crystal & space group & theory & conduction-band effective mass [mₑ] \\
\hline
CsCrP2O2Se4S & C2, No. 5 & r²SCAN+rVV10 & 0.82 \\
K2HgGeSe4 & I-42m, No. 121 & r²SCAN+rVV10 & 0.45 \\
NaLiPbBr4 & Imma, No. 74 & r²SCAN+rVV10 & 0.62 \\
Lu3TaO7 & C2221 & r²SCAN & 1.70 \\
CaCrTeO6 & P-31c & r²SCAN & 39.00 \\
YB3O6 & Pca21, No. 29 & r²SCAN & 4.70 \\
La2ZrO5 & Pnma, No. 62 & r²SCAN & 2.60 \\
Li2TlVSe4 & I-42m & r²SCAN+rVV10 & 1.70 \\
CaAl2Si2-type BaCd2As2 & P-3m1, No. 164 & r²SCAN+rVV10 & 0.14 \\
CsSrGaS3 & Cmcm, No. 63 & r²SCAN+rVV10 & 0.43 \\
Zn3In2Se6 & R3, No. 146 & r²SCAN+rVV10 & 0.15 \\
K3SrPu2O9 & Cm, No. 8 & r²SCAN & 5.80 \\